Relaxed structures from a DFT study of Mg on In's site at the P core of the 90° Shockley partial in InP (F-43m)

They can include metastable forms and reference structures, such as a clean host or a free molecule. Learned potentials proposed many of the starting structures, and made any amorphous part.

The defect in the dipole's cell (In287MgP288, net moment 1 μB), relaxed in r2SCAN:
576
Lattice="20.4103 -20.5032 0.021 22.9027 20.5032 -0.0398 0 0 16.707" pbc="T T T"
P 11.417 -10.667 0.018
P 21.136 -7.262 0.001
P 28.306 -7.263 0.002
In 8.951 -6.377 0.013
In 23.547 -6.397 0
In 30.706 -6.418 0.026
P 30.787 -3.863 0.017
P 37.685 -3.926 0.001
P 8.853 -3.817 0.013
P 23.69 -3.838 -0.005
In 3.963 -2.983 0.002
In 18.928 -2.989 -0.003
In 26.1 -2.958 -0.007
P 19.351 -0.452 -0.008
In 8.181 0.42 0.042
P 36.877 2.944 -0.003
P 22.073 2.99 -0.011
In 17.378 3.903 -0.007
In 24.497 3.862 -0.011
P 17.44 6.445 0.005
P 24.602 6.418 -0.007
P 31.885 6.357 0.031
In 34.306 7.249 -0.009
In 19.834 7.284 -0.005
In 27.028 7.258 0
P 12.648 9.797 -0.011
P 19.841 9.834 0.003
P 27.055 9.822 -0.008
In 15.041 10.641 0.036
In 22.238 10.694 -0.01
In 29.474 10.677 0.005
P 29.44 13.244 -0.018
P 22.182 13.252 -0.016
In 17.386 14.033 -0.004
In 24.587 14.102 -0.023
In 19.629 17.497 -0.033
P 3.548 -0.441 0.054
In 31.901 3.771 0.142
P 15 13.186 0.096
In 14.552 0.603 0.186
In 33.183 -3.028 0.297
P 33.892 -0.579 0.924
In 12.032 0.605 1.485
P 35.99 -0.63 1.714
P 12.748 -3.724 1.933
In 12.67 -6.308 2.03
P 30.129 -0.53 2.012
In 25.388 0.441 1.992
In 40.844 0.447 2.037
P 11.425 3.048 2.016
In 6.754 3.901 2.032
In 9.064 7.29 2.03
In 23.222 17.511 2.046
P 22.848 20.059 2.04
P 17.625 -17.506 2.084
In 20.032 -16.649 2.09
P 19.913 -14.094 2.09
P 27.085 -14.059 2.068
In 15.035 -13.258 2.095
In 22.317 -13.24 2.089
P 15.041 -10.679 2.091
P 22.285 -10.684 2.087
P 29.45 -10.675 2.078
In 31.859 -9.887 2.09
In 10.214 -9.772 2.113
In 17.466 -9.822 2.093
In 24.684 -9.821 2.088
P 31.842 -7.355 2.097
P 17.518 -7.255 2.098
P 24.719 -7.268 2.086
P 10.23 -7.182 2.1
In 19.945 -6.404 2.092
In 27.119 -6.422 2.085
P 27.219 -3.871 2.075
P 5.221 -3.82 2.102
P 20.096 -3.844 2.096
In 36.49 -3.135 2.1
In 22.523 -2.968 2.08
In 29.608 -3.016 2.091
In 7.643 -2.927 2.138
In 15.272 -2.941 2.059
P 15.878 -0.444 2.118
P 22.939 -0.428 2.057
In 4.78 0.434 2.127
In 18.264 0.435 2.101
P 4.394 2.978 2.069
P 18.504 2.987 2.082
P 25.716 2.99 2.062
In 35.512 3.742 2.076
In 28.184 3.81 2.071
In 20.904 3.856 2.082
In 13.788 3.953 2.053
P 35.522 6.339 2.064
P 21.006 6.412 2.085
P 28.249 6.384 2.08
P 13.842 6.482 2.083
In 30.686 7.229 2.128
In 16.248 7.271 2.094
In 23.41 7.278 2.083
P 16.245 9.814 2.116
P 23.437 9.839 2.081
P 30.706 9.816 2.093
In 18.636 10.668 2.093
In 25.849 10.693 2.08
P 18.583 13.218 2.093
P 25.811 13.256 2.069
In 20.968 14.09 2.074
In 28.227 14.12 2.074
P 20.835 16.645 2.055
In 34.216 -6.507 2.228
P 33.08 2.853 2.225
P 7.24 -0.384 2.251
P 34.138 -3.977 2.426
Mg 32.374 0.43 2.696
P 12.32 -0.429 3.875
In 28.863 0.396 4
In 37.048 0.425 3.959
In 11.632 -2.902 4.091
P 26.451 -0.44 4.125
P 39.551 -0.432 4.05
In 1.135 0.434 4.149
P 14.925 2.982 4.123
P 36.845 2.975 4.135
P 7.883 3.106 4.142
In 39.278 3.834 4.124
In 10.269 3.955 4.115
P 10.258 6.49 4.121
P 24.437 16.648 4.138
In 19.628 17.534 4.128
P 21.23 -17.519 4.177
In 23.625 -16.656 4.18
P 16.278 -14.106 4.176
P 23.507 -14.104 4.178
In 18.695 -13.249 4.177
In 25.9 -13.246 4.172
P 11.421 -10.68 4.193
P 18.677 -10.688 4.176
P 25.854 -10.697 4.174
In 28.251 -9.866 4.17
In 13.833 -9.772 4.171
In 21.09 -9.831 4.176
P 21.139 -7.273 4.174
P 28.249 -7.329 4.176
P 13.86 -7.185 4.151
In 30.66 -6.575 4.19
In 16.311 -6.369 4.182
In 23.545 -6.403 4.172
In 9.028 -6.252 4.191
P 30.627 -4.061 4.167
P 37.696 -3.898 4.198
P 16.428 -3.802 4.19
P 23.683 -3.848 4.167
P 9.061 -3.641 4.195
In 3.937 -2.995 4.181
In 18.897 -2.969 4.178
In 26.091 -2.982 4.159
P 3.546 -0.45 4.173
P 19.345 -0.434 4.227
In 14.717 0.416 4.202
In 21.785 0.438 4.173
P 29.381 2.929 4.174
P 22.087 2.988 4.164
In 17.317 3.841 4.164
In 24.513 3.852 4.152
P 31.885 6.342 4.238
P 17.409 6.396 4.181
P 24.618 6.417 4.163
In 34.31 7.232 4.157
In 12.656 7.3 4.17
In 19.807 7.254 4.172
In 27.042 7.271 4.163
P 12.642 9.834 4.176
P 19.828 9.809 4.176
P 27.081 9.844 4.163
In 15.05 10.626 4.21
In 22.224 10.678 4.169
In 29.503 10.723 4.172
P 22.174 13.236 4.161
P 29.507 13.308 4.156
In 17.389 14.053 4.187
In 24.575 14.091 4.155
In 31.892 3.75 4.283
P 15.022 13.161 4.262
In 8.351 0.594 4.37
In 32.896 -3.067 4.512
P 32.21 -0.603 5.152
In 10.867 0.6 5.673
P 30.135 -0.642 5.969
P 36.112 -0.496 6.127
In 40.81 0.433 6.137
In 29.57 -3.131 6.247
In 25.363 0.456 6.238
P 11.432 3.048 6.179
In 20.896 3.843 6.249
In 28.151 3.837 6.229
In 13.824 3.873 6.222
P 13.836 6.423 6.24
P 35.557 6.398 6.248
In 9.066 7.286 6.223
In 23.408 7.266 6.249
In 25.847 10.678 6.25
P 25.803 13.24 6.24
In 20.969 14.097 6.245
In 28.217 14.098 6.238
P 20.83 16.656 6.219
In 23.217 17.522 6.223
P 22.849 20.073 6.188
P 17.601 -17.517 6.256
In 20.016 -16.662 6.263
P 19.903 -14.104 6.268
P 27.085 -14.063 6.273
In 22.309 -13.25 6.267
In 15.068 -13.228 6.264
P 15.052 -10.659 6.255
P 22.276 -10.693 6.267
P 29.451 -10.676 6.262
In 31.854 -9.869 6.29
In 10.216 -9.776 6.279
In 17.478 -9.817 6.262
In 24.675 -9.83 6.26
P 17.528 -7.256 6.256
P 24.703 -7.278 6.264
P 31.844 -7.333 6.3
P 10.23 -7.186 6.277
In 27.106 -6.45 6.265
In 19.953 -6.405 6.261
In 12.669 -6.31 6.263
P 27.177 -3.901 6.264
P 5.203 -3.848 6.259
P 20.102 -3.848 6.255
P 12.738 -3.721 6.269
In 22.528 -2.976 6.257
In 36.495 -3.041 6.27
In 7.615 -2.94 6.261
In 15.245 -2.921 6.301
P 7.017 -0.441 6.313
P 22.945 -0.437 6.259
In 4.637 0.434 6.287
In 18.122 0.436 6.306
P 4.386 2.986 6.253
P 18.484 2.98 6.255
P 25.698 3.001 6.25
In 35.634 3.831 6.271
In 6.757 3.894 6.258
P 21.001 6.403 6.258
P 28.238 6.403 6.259
In 16.233 7.256 6.27
In 30.67 7.254 6.298
P 16.241 9.801 6.297
P 23.434 9.827 6.254
P 30.701 9.833 6.267
In 18.635 10.654 6.264
P 18.591 13.203 6.264
In 34.235 -6.52 6.368
P 15.655 -0.381 6.418
P 33.222 2.929 6.425
P 34.183 -3.984 6.48
In 33.812 0.434 6.829
P 10.571 -0.446 8.049
In 29.127 0.419 8.189
In 37.354 0.402 8.157
In 25.895 -13.199 8.347
P 25.874 -10.652 8.35
In 28.278 -9.814 8.347
P 13.892 -7.234 8.328
In 16.333 -6.401 8.35
P 37.688 -3.926 8.347
P 16.48 -3.845 8.347
In 26.098 -2.959 8.346
In 11.272 -2.923 8.262
P 19.353 -0.453 8.346
P 39.746 -0.453 8.274
P 26.63 -0.432 8.265
In 1.114 0.429 8.345
In 21.765 0.442 8.329
P 36.88 2.935 8.342
P 7.934 2.987 8.324
P 22.075 2.989 8.341
P 29.393 2.965 8.311
P 14.993 3.111 8.337
In 39.29 3.849 8.32
In 10.291 3.907 8.279
In 17.378 3.904 8.346
In 24.498 3.861 8.336
P 10.256 6.448 8.303
P 24.602 6.418 8.345
In 34.306 7.241 8.34
In 12.657 7.259 8.328
In 19.834 7.284 8.348
In 27.027 7.256 8.348
P 12.649 9.796 8.341
P 27.054 9.821 8.345
In 22.237 10.694 8.342
P 29.44 13.242 8.336
P 22.182 13.252 8.335
In 17.389 14.031 8.348
In 24.587 14.102 8.329
P 24.455 16.66 8.31
In 19.633 17.494 8.317
P 21.222 -17.521 8.352
In 23.616 -16.655 8.359
P 16.279 -14.093 8.358
P 23.513 -14.098 8.355
In 18.698 -13.24 8.358
P 11.416 -10.675 8.373
P 18.674 -10.677 8.356
In 13.841 -9.808 8.35
In 21.088 -9.823 8.355
P 21.135 -7.263 8.355
P 28.304 -7.263 8.355
In 8.95 -6.378 8.367
In 23.546 -6.398 8.354
In 30.705 -6.427 8.378
P 30.782 -3.866 8.367
P 8.852 -3.818 8.367
P 23.689 -3.838 8.351
In 3.963 -2.984 8.355
In 18.928 -2.989 8.351
P 3.548 -0.441 8.407
In 8.18 0.42 8.395
P 17.439 6.445 8.357
P 31.883 6.353 8.388
P 19.841 9.834 8.355
In 15.043 10.634 8.386
In 29.474 10.676 8.357
P 15.004 13.179 8.442
In 14.551 0.603 8.539
In 31.872 3.769 8.453
In 33.188 -3.086 8.64
P 33.939 -0.618 9.269
In 12.033 0.605 9.836
P 36.015 -0.63 10.096
P 12.747 -3.726 10.286
In 25.385 0.445 10.346
P 17.628 -17.507 10.438
In 20.036 -16.648 10.444
P 19.914 -14.094 10.443
P 27.085 -14.059 10.421
In 15.027 -13.273 10.448
In 22.318 -13.239 10.442
P 15.035 -10.691 10.445
P 22.286 -10.683 10.44
P 29.449 -10.676 10.432
In 31.86 -9.893 10.443
In 17.461 -9.828 10.447
In 24.685 -9.818 10.441
P 31.845 -7.359 10.45
P 24.721 -7.265 10.44
In 19.943 -6.407 10.446
In 27.122 -6.418 10.439
In 12.669 -6.31 10.384
P 27.227 -3.861 10.431
In 22.522 -2.969 10.436
In 15.272 -2.941 10.413
P 30.047 -0.498 10.366
P 22.938 -0.428 10.413
In 40.853 0.448 10.385
P 4.394 2.978 10.422
P 11.425 3.047 10.369
P 18.504 2.988 10.435
P 25.71 2.992 10.416
In 35.54 3.711 10.43
In 28.172 3.816 10.425
In 6.754 3.901 10.385
In 20.904 3.856 10.434
In 13.788 3.953 10.406
P 35.507 6.312 10.419
P 21.005 6.412 10.438
P 28.244 6.386 10.434
P 13.842 6.482 10.436
In 9.065 7.29 10.384
In 16.249 7.27 10.447
In 23.409 7.279 10.435
P 23.436 9.839 10.434
P 30.705 9.815 10.446
In 18.637 10.667 10.446
In 25.849 10.692 10.432
P 18.584 13.218 10.446
P 25.811 13.255 10.422
In 20.97 14.088 10.427
In 28.226 14.12 10.426
P 20.837 16.643 10.407
In 23.224 17.509 10.398
P 22.853 20.058 10.392
In 10.214 -9.775 10.466
P 17.516 -7.26 10.452
P 10.229 -7.185 10.453
P 5.22 -3.821 10.455
P 20.095 -3.845 10.451
In 36.513 -3.144 10.457
In 29.627 -3.038 10.452
In 7.642 -2.927 10.491
P 15.879 -0.445 10.471
In 4.78 0.434 10.479
In 18.264 0.435 10.454
In 30.679 7.229 10.482
P 16.246 9.813 10.47
In 34.226 -6.533 10.579
P 7.239 -0.384 10.604
P 33.031 2.881 10.601
P 34.163 -3.999 10.767
In 32.354 0.409 11.016
P 12.318 -0.428 12.227
In 37.088 0.426 12.34
In 11.631 -2.902 12.443
P 39.574 -0.436 12.404
In 28.835 0.422 12.406
P 21.231 -17.519 12.531
In 23.626 -16.656 12.533
P 16.277 -14.106 12.531
P 23.508 -14.104 12.531
In 18.695 -13.248 12.53
In 25.9 -13.245 12.526
P 11.42 -10.685 12.546
P 18.677 -10.687 12.53
P 25.855 -10.696 12.528
In 28.251 -9.865 12.524
In 13.832 -9.776 12.524
In 21.09 -9.831 12.529
P 21.14 -7.272 12.528
P 28.249 -7.327 12.53
P 13.859 -7.188 12.504
In 30.663 -6.587 12.545
In 16.309 -6.371 12.535
In 23.546 -6.402 12.526
In 9.027 -6.252 12.544
P 30.64 -4.067 12.526
P 16.426 -3.804 12.543
P 23.686 -3.846 12.521
P 9.061 -3.641 12.548
In 3.937 -2.996 12.534
In 18.895 -2.969 12.531
In 26.095 -2.984 12.519
P 3.548 -0.45 12.526
P 26.442 -0.438 12.485
In 1.138 0.435 12.502
In 21.782 0.439 12.527
P 29.36 2.944 12.539
P 14.925 2.982 12.476
P 22.086 2.989 12.518
P 36.852 2.97 12.498
P 7.883 3.106 12.496
In 17.317 3.841 12.517
In 39.288 3.836 12.48
In 24.51 3.855 12.509
In 10.269 3.954 12.468
P 17.409 6.397 12.535
P 24.616 6.418 12.517
P 10.259 6.489 12.474
In 34.309 7.227 12.516
In 12.656 7.299 12.524
In 19.807 7.254 12.526
In 27.04 7.272 12.521
P 12.643 9.833 12.53
P 19.828 9.809 12.53
P 27.079 9.844 12.516
In 22.224 10.678 12.523
In 29.501 10.724 12.525
P 22.174 13.236 12.515
P 29.506 13.309 12.508
In 17.393 14.047 12.542
In 24.576 14.09 12.508
P 24.437 16.647 12.492
In 19.636 17.527 12.485
P 37.703 -3.903 12.56
P 19.343 -0.434 12.58
In 14.717 0.416 12.555
P 31.879 6.345 12.594
In 15.052 10.622 12.567
P 15.026 13.158 12.622
In 8.35 0.594 12.723
In 31.859 3.761 12.695
In 32.927 -3.12 12.851
P 32.253 -0.633 13.49
In 10.867 0.6 14.027
P 30.175 -0.628 14.32
P 36.126 -0.499 14.478
In 40.821 0.434 14.497
P 11.432 3.048 14.532
P 22.856 20.072 14.543
P 17.603 -17.516 14.612
In 20.018 -16.66 14.617
P 19.904 -14.103 14.621
P 27.085 -14.063 14.626
In 15.068 -13.228 14.62
In 22.311 -13.249 14.62
P 15.052 -10.658 14.608
P 22.279 -10.691 14.62
P 29.451 -10.676 14.615
In 31.855 -9.869 14.644
In 10.216 -9.775 14.632
In 17.478 -9.817 14.616
In 24.677 -9.827 14.614
P 17.528 -7.256 14.609
P 24.708 -7.274 14.617
P 10.229 -7.185 14.629
In 19.953 -6.405 14.614
In 27.111 -6.444 14.622
In 12.669 -6.31 14.616
P 27.192 -3.893 14.619
P 5.203 -3.848 14.613
P 20.101 -3.848 14.608
P 12.738 -3.721 14.622
In 29.59 -3.122 14.606
In 22.527 -2.976 14.611
In 36.498 -3.043 14.63
In 7.616 -2.94 14.615
P 22.94 -0.437 14.613
In 4.637 0.434 14.641
In 25.355 0.459 14.602
P 4.386 2.987 14.607
P 18.483 2.98 14.609
P 25.693 3.003 14.607
In 20.895 3.844 14.603
In 28.144 3.839 14.612
In 35.633 3.832 14.632
In 6.757 3.894 14.612
In 13.824 3.873 14.575
P 13.836 6.423 14.595
P 21.001 6.403 14.612
P 28.236 6.405 14.616
P 35.556 6.398 14.606
In 9.067 7.286 14.576
In 16.233 7.256 14.625
In 23.408 7.266 14.605
P 23.434 9.827 14.608
P 30.7 9.836 14.62
In 18.635 10.652 14.62
In 25.847 10.678 14.605
P 18.592 13.202 14.621
P 25.803 13.24 14.594
In 20.97 14.096 14.601
In 28.217 14.099 14.591
P 20.832 16.654 14.579
In 23.219 17.521 14.578
P 31.845 -7.335 14.656
In 34.235 -6.516 14.726
In 15.244 -2.921 14.654
P 7.018 -0.441 14.668
In 18.12 0.436 14.659
In 30.667 7.259 14.659
P 16.241 9.802 14.655
P 15.653 -0.381 14.77
P 33.22 2.927 14.785
P 34.183 -3.979 14.852
In 33.842 0.441 15.211
P 10.572 -0.445 16.403
In 37.356 0.409 16.515
In 11.273 -2.923 16.616
P 39.747 -0.451 16.628
P 26.633 -0.433 16.613
In 29.141 0.407 16.608
In 10.291 3.907 16.632
P 21.222 -17.521 16.707
In 23.615 -16.655 16.713
P 16.283 -14.09 16.712
P 23.513 -14.097 16.709
In 18.7 -13.238 16.711
In 25.895 -13.199 16.7
P 18.676 -10.676 16.71
P 25.875 -10.652 16.703
In 13.842 -9.804 16.704
In 21.09 -9.822 16.708
In 28.278 -9.813 16.701
P 13.893 -7.23 16.68
In 16.334 -6.4 16.703
P 16.48 -3.843 16.7
In 1.114 0.429 16.702
In 21.762 0.442 16.684
P 7.934 2.987 16.677
P 29.41 2.961 16.669
P 14.993 3.112 16.691
In 39.285 3.852 16.674
P 10.256 6.448 16.657
In 12.658 7.26 16.682
P 24.456 16.66 16.666
